DFT results

Calculations on Lu3NiGa2In2Ge in Amm2, no. 38 with BEEF-vdW (remark: doubtful: it includes the strain energy of another functional's geometry) yield a ΔE_mix vs. P-62m Lu3NiGa2Ge3 and P-62m Lu3NiGa2In3 of 10.60 meV/atom.